[DFT-HSE06] V_O with added S near the a-HfO2/a-In2O3 interface, 0.6 Å into the amorphous In2O3 from interface 1 (remark: one site in one model; the glass itself may hold the carrier; the passivant doesn't stay bonded at the defect; includes a wider rearrangement of the stack; this method missed its lab check): transition level above valence band of amorphous In2O3 (+6/0) = 1.97 eV